crystal; system; functional; remark; result
amorphous indium gallium zinc oxide with an atomic ratio of In:Ga:Zn = 3:1:1; "In atom (with a share of the trapped electrons; neighbours O at 2.12, 2.17, 2.19, 2.36 and 2.41 Å; nearest metal In at 3.04 Å; 3.37 Å from the defect) at interstitial H (charge -1; as a hydroxyl; nearest metals In at 2.5 Å, In at 2.6 Å, In at 2.7 Å, Zn at 2.8 Å and In at 2.8 Å)"; r²SCAN ΔSCF; "not checked against measurements; a learned potential made the glass; metals trap two of the electrons, and in HSE06 such forms are almost never as stable as charge +1; includes a lasting rearrangement of the glass; without the cell's charged background, about 0.2 eV higher per unit of positive charge"; ΔBE(In 3d) relative to the In mean in the defect-free film -0.01 eV
a-InGaZnO4 at a low density of 4.75 g/cm³; "In atom (with a share of the trapped electrons; neighbours O at 2.09, 2.18, 2.26 and 2.38 Å; nearest metal In at 2.84 Å; 1.64 Å from the defect) at an O vacancy holding one H (charge -1; as H on metal; the missing O was bonded to 3 In; nearest metals In at 1.6 Å, In at 1.9 Å, In at 2.1 Å, Zn at 3.0 Å and Zn at 3.3 Å)"; HSE06 ΔSCF on r²SCAN geometries; "not checked against measurements; a learned potential made the glass; it may ionize in a larger cell; metals trap two of the electrons, and in HSE06 such forms are almost never as stable as charge +1; without the cell's charged background, about 0.2 eV higher per unit of positive charge"; ΔBE(In 3d) relative to the In mean in the defect-free film -1.05 eV
amorphous indium gallium zinc oxide with an atomic ratio of In:Ga:Zn = 10:1:1; "In atom (with a share of the trapped electrons; neighbours O at 2.17, 2.19, 2.20 and 2.39 Å; nearest metal In at 2.97 Å; 1.95 Å from the defect) at an O vacancy holding one H (charge -1; as H on metal; the missing O was bonded to 3 In and 1 Zn; nearest metals In at 1.7 Å, In at 2.0 Å, In at 2.3 Å, In at 3.5 Å and In at 3.9 Å)"; HSE06 ΔSCF on r²SCAN geometries; "not checked against measurements; a learned potential made the glass; it may ionize in a larger cell; metals trap two of the electrons, and in HSE06 such forms are almost never as stable as charge +1; without the cell's charged background, about 0.2 eV higher per unit of positive charge"; ΔBE(In 3d) relative to the In mean in the defect-free film -0.76 eV
amorphous indium gallium zinc oxide with an atomic ratio of In:Ga:Zn = 4:2:3; "In atom (neighbours O at 2.08, 2.18, 2.27, 2.30, 2.50 and 2.60 Å; H at 1.84 Å; nearest metal Ga at 3.06 Å; 1.84 Å from the defect) at an O vacancy holding one H (charge -1; as H on metal; the missing O was bonded to 2 In and 1 Ga; nearest metals In at 1.9 Å, In at 2.1 Å, Ga at 2.9 Å, In at 3.1 Å and Ga at 3.2 Å)"; LAK ΔSCF on r²SCAN geometries; "not checked against measurements; a learned potential made the glass; it may ionize in a larger cell; metals trap two of the electrons, and in HSE06 such forms are almost never as stable as charge +1; includes a lasting rearrangement of the glass; without the cell's charged background, about 0.2 eV higher per unit of positive charge"; ΔBE(In 3d) relative to the In mean in the defect-free film 0.30 eV
amorphous indium gallium zinc oxide with an atomic ratio of In:Ga:Zn = 3:1:2; "In atom (neighbours O at 2.04, 2.05, 2.13, 2.26 and 2.26 Å; nearest metal Zn at 2.77 Å), quenched structure 4, no defects"; LAK ΔSCF on r²SCAN geometries; "not checked against measurements; a learned potential made the glass"; ΔBE(In 3d) relative to the In mean in the defect-free film -0.28 eV
a-InZnO (In:Zn = 2:1); "In atom (with a share of the trapped electrons; neighbours O at 2.21, 2.22, 2.25 and 2.36 Å; nearest metal Zn at 2.72 Å; 1.84 Å from the defect) at an O vacancy holding one H (charge -1; as H on metal; the missing O was bonded to 3 In and 1 Zn; nearest metals Zn at 1.8 Å, In at 1.8 Å, In at 2.2 Å, Zn at 2.9 Å and In at 3.2 Å)"; LAK ΔSCF on r²SCAN geometries; "not checked against measurements; a learned potential made the glass; it may ionize in a larger cell; metals trap two of the electrons, and in HSE06 such forms are almost never as stable as charge +1; without the cell's charged background, about 0.2 eV higher per unit of positive charge"; ΔBE(In 3d) relative to the In mean in the defect-free film -0.21 eV
amorphous indium gallium zinc oxide with an atomic ratio of In:Ga:Zn = 5:1:6; "In atom (neighbours O at 2.07, 2.09, 2.11, 2.12 and 2.19 Å; nearest metal Zn at 3.06 Å), quenched structure 3, no defects"; HSE06 ΔSCF on r²SCAN geometries; "not checked against measurements; a learned potential made the glass"; ΔBE(In 3d) relative to the In mean in the defect-free film -0.38 eV
bixbyite indium sesquioxide; pair made of a Hf dopant on an In site and interstitial O, charge -1, on the In site with 6 O at 2.13 to 2.23 Å, atom: In with 7 O at 2.14 to 2.59 Å, 2.1 Å from the defect; PBEsol ΔSCF on r²SCAN geometries; such values missed their lab check, which had only other elements; "In 3d XPS chemical shift vs. the equivalent site in the defect-free crystal -0.54 eV; ΔEB(In 3d) relative to the perfect-crystal In site average -0.53 eV"
amorphous HfO2 on amorphous InGa3Zn2O8; "In atom (bonded to 6 O at 2.03 to 2.48 Å; 3.9 Å from the defect's centre; 3.6 Å into the amorphous InGa3Zn2O8 from the interface) at C on O's site with added H (charge +3; 0.7 Å into the amorphous InGa3Zn2O8 from the interface) in a stack"; r²SCAN ΔSCF on HSE06 geometries; "atoms' shifts narrowly missed their lab check; one small model of the interface; includes a wider rearrangement of the stack; atoms move off their sites; a lower structure may be missing"; EB − ⟨EB⟩ for In 3d (average taken inside the amorphous InGa3Zn2O8 without the defect) 0.44 eV
amorphous indium gallium zinc oxide with an atomic ratio of In:Ga:Zn = 5:1:3; "In atom (with a share of the trapped electrons; neighbours O at 2.12, 2.14, 2.25 and 2.32 Å; nearest metal Zn at 2.62 Å; 3.66 Å from the defect) at interstitial H (charge -1; as a hydroxyl; nearest metals Zn at 2.4 Å, In at 2.6 Å, Zn at 2.6 Å, In at 2.7 Å and Zn at 2.9 Å)"; HSE06 ΔSCF on r²SCAN geometries; "not checked against measurements; a learned potential made the glass; it may ionize in a larger cell; metals trap two of the electrons, and in HSE06 such forms are almost never as stable as charge +1; includes a lasting rearrangement of the glass; without the cell's charged background, about 0.2 eV higher per unit of positive charge"; ΔBE(In 3d) relative to the In mean in the defect-free film -0.95 eV
amorphous indium gallium zinc oxide with an atomic ratio of In:Ga:Zn = 2:1:3; "In atom (with a share of the trapped electrons; neighbours O at 2.13, 2.14 and 2.25 Å; nearest metal In at 2.82 Å; 4.56 Å from the defect) at interstitial H (charge -1; as a hydroxyl; nearest metals Zn at 2.4 Å, Ga at 2.5 Å, In at 2.7 Å, In at 2.7 Å and In at 2.7 Å)"; HSE06 ΔSCF on r²SCAN geometries; "not checked against measurements; a learned potential made the glass; metals trap two of the electrons, and in HSE06 such forms are almost never as stable as charge +1; includes a lasting rearrangement of the glass; without the cell's charged background, about 0.2 eV higher per unit of positive charge"; ΔBE(In 3d) relative to the In mean in the defect-free film 0.18 eV
amorphous indium gallium zinc oxide with an atomic ratio of In:Ga:Zn = 2:1:1; "In atom (with a share of the trapped electrons; neighbours O at 2.15, 2.19, 2.23, 2.36 and 2.64 Å; nearest metal In at 3.07 Å; 3.87 Å from the defect) at interstitial H (charge -1; as a hydroxyl; nearest metals Ga at 2.5 Å, Ga at 2.6 Å, In at 2.8 Å, Ga at 3.1 Å and Ga at 3.1 Å)"; HSE06 ΔSCF on r²SCAN geometries; "not checked against measurements; a learned potential made the glass; it may ionize in a larger cell; metals trap two of the electrons, and in HSE06 such forms are almost never as stable as charge +1; includes a lasting rearrangement of the glass; without the cell's charged background, about 0.2 eV higher per unit of positive charge"; ΔBE(In 3d) relative to the In mean in the defect-free film -0.50 eV
amorphous indium gallium zinc oxide with an atomic ratio of In:Ga:Zn = 1:1:2; metal with a share of the trapped electrons at an O vacancy (charge 0); HSE06 ΔSCF on r²SCAN geometries; "not checked against measurements; a learned potential made the glass; some sites may ionize in a larger cell; some sites aren't minima in HSE06; some sites include a lasting rearrangement of the glass"; "mean In 3d core-level binding-energy shift over 12 In sites (relative to the In mean in the defect-free film) -0.36 eV; minimum In 3d core-level binding-energy shift over 12 In sites (relative to the In mean in the defect-free film) -0.78 eV; highest In 3d core-level shift among 12 In sites, relative to the mean In 3d binding energy of the defect-free film -0.12 eV; site-to-site variation (1σ) in the In 3d core-level shift across the 12 sites where the atom in question is In 0.23 eV"
a-InGaO (In:Ga = 1:1); "In atom (neighbours O at 2.14, 2.16, 2.22, 2.22 and 2.32 Å; H at 1.87 Å; nearest metal In at 3.17 Å; 1.87 Å from the defect) at interstitial H (charge -1; as H on metal; nearest metals In at 1.9 Å, In at 2.3 Å, In at 2.7 Å, In at 3.2 Å and Ga at 3.4 Å)"; HSE06 ΔSCF on r²SCAN geometries; "not checked against measurements; a learned potential made the glass; usually not the lowest form at this charge; without the cell's charged background, about 0.2 eV higher per unit of positive charge"; ΔBE(In 3d) relative to the In mean in the defect-free film -0.06 eV
amorphous indium gallium zinc oxide with an atomic ratio of In:Ga:Zn = 1:2:1; "In atom (neighbours O at 2.02, 2.05, 2.23, 2.29, 2.33 and 2.60 Å; nearest metal Ga at 3.24 Å; 2.66 Å from the defect) at interstitial H (charge +1; as a hydroxyl; nearest metals Ga at 2.5 Å, In at 2.7 Å, Zn at 2.7 Å, In at 2.9 Å and Ga at 2.9 Å)"; r²SCAN ΔSCF; "not checked against measurements; a learned potential made the glass; without the cell's charged background, about 0.2 eV higher per unit of positive charge"; ΔBE(In 3d) relative to the In mean in the defect-free film 0.32 eV
a-InGaO (In:Ga = 3:1); "In atom (with a share of the trapped electrons; neighbours O at 2.05, 2.19, 2.28 and 2.57 Å; nearest metal Ga at 2.56 Å; 3.24 Å from the defect) at interstitial H (charge -1; as a hydroxyl; nearest metals In at 2.7 Å, In at 2.7 Å, In at 2.7 Å, Ga at 2.8 Å and In at 3.2 Å)"; r²SCAN ΔSCF; "not checked against measurements; a learned potential made the glass; metals trap two of the electrons, and in HSE06 such forms are almost never as stable as charge +1; includes a lasting rearrangement of the glass; without the cell's charged background, about 0.2 eV higher per unit of positive charge"; ΔBE(In 3d) relative to the In mean in the defect-free film -0.32 eV
a-InZnO (In:Zn = 1:3); "In atom (with a share of the trapped electrons; neighbours O at 2.20, 2.21, 2.32 and 2.32 Å; nearest metal Zn at 2.87 Å; 1.9 Å from the defect) at an O vacancy (charge 0; the missing O was bonded to 1 In and 3 Zn; nearest metals Zn at 1.7 Å, In at 1.9 Å, Zn at 1.9 Å, Zn at 2.2 Å and Zn at 3.0 Å)"; HSE06 ΔSCF on r²SCAN geometries; "not checked against measurements; a learned potential made the glass; it may ionize in a larger cell"; ΔBE(In 3d) relative to the In mean in the defect-free film -0.55 eV
amorphous indium gallium zinc oxide with an atomic ratio of In:Ga:Zn = 4:1:1; "In atom (neighbours O at 2.13, 2.14, 2.17, 2.27 and 2.34 Å; H at 1.85 Å; nearest metal In at 3.15 Å; 1.84 Å from the defect) at interstitial H (charge -1; as H on metal; nearest metals In at 1.8 Å, In at 1.9 Å, Zn at 3.1 Å, In at 3.3 Å and Ga at 3.3 Å)"; LAK ΔSCF on r²SCAN geometries; "not checked against measurements; a learned potential made the glass; usually not the lowest form at this charge; without the cell's charged background, about 0.2 eV higher per unit of positive charge"; ΔBE(In 3d) relative to the In mean in the defect-free film -0.07 eV
a-InGaO (In:Ga = 2:1); "In atom (with a share of the trapped electrons; neighbours O at 2.08, 2.10 and 2.12 Å; nearest metal In at 2.90 Å; 3.64 Å from the defect) at interstitial H (charge -1; as a hydroxyl; nearest metals Ga at 2.3 Å, In at 2.6 Å, Ga at 2.7 Å, In at 3.0 Å and Ga at 3.5 Å)"; LAK ΔSCF on r²SCAN geometries; "not checked against measurements; a learned potential made the glass; it may ionize in a larger cell; metals trap two of the electrons, and in HSE06 such forms are almost never as stable as charge +1; includes a lasting rearrangement of the glass; without the cell's charged background, about 0.2 eV higher per unit of positive charge"; ΔBE(In 3d) relative to the In mean in the defect-free film -1.04 eV
amorphous indium gallium zinc oxide with an atomic ratio of In:Ga:Zn = 1:3:2; "In atom (with a share of the trapped electrons; neighbours O at 2.21, 2.28 and 2.37 Å; nearest metal Zn at 3.04 Å; 4.13 Å from the defect) at interstitial H (charge -1; as a hydroxyl; nearest metals Ga at 2.4 Å, Zn at 2.6 Å, In at 3.0 Å, Ga at 3.1 Å and Zn at 3.3 Å)"; LAK ΔSCF on r²SCAN geometries; "not checked against measurements; a learned potential made the glass; metals trap two of the electrons, and in HSE06 such forms are almost never as stable as charge +1; includes a lasting rearrangement of the glass; without the cell's charged background, about 0.2 eV higher per unit of positive charge"; ΔBE(In 3d) relative to the In mean in the defect-free film -0.34 eV
a-InGaO (In:Ga = 1:2); "In atom (with a share of the trapped electrons; neighbours O at 2.10, 2.17, 2.18, 2.23 and 2.38 Å; nearest metal Ga at 3.06 Å; 2.55 Å from the defect) at interstitial H (charge -1; as a hydroxyl; nearest metals Ga at 2.5 Å, In at 2.6 Å, Ga at 2.7 Å, In at 2.7 Å and In at 3.5 Å)"; r²SCAN ΔSCF; "not checked against measurements; a learned potential made the glass; metals trap two of the electrons, and in HSE06 such forms are almost never as stable as charge +1; includes a lasting rearrangement of the glass; without the cell's charged background, about 0.2 eV higher per unit of positive charge"; ΔBE(In 3d) relative to the In mean in the defect-free film -0.36 eV